{"formula": "IrNiSi(001) surface", "sg": "P4/nmm", "case": "11.9 Å slab", "xc": "DFT-PBEsol", "density of states within about 0.2 eV of the Fermi level [states/eV per atom]": 0.832}
{"formula": "IrAs3", "sg": "Im-3", "case": "Rh_{Ir}, 1 out of 8", "xc": "DFT-HSE06", "computed widest gap near the Fermi level [eV]": 0.621, "computed gap between filled and empty levels [eV]": 0.621}
{"formula": "Mg11ScB4N12", "sg": "Cm", "case": "close dopant pair", "xc": "optPBE-vdW", "computed widest gap near the Fermi level [eV]": 0.966, "computed gap between filled and empty levels [eV]": 0.966}
{"formula": "Pb2HgO2Cl2(110) surface", "sg": "C2/m", "case": "3.7 Å slab", "xc": "SCAN+rVV10", "remark": "doubtful: it includes the strain energy of another functional's geometry", "surface energy [J/m2]": 0.35}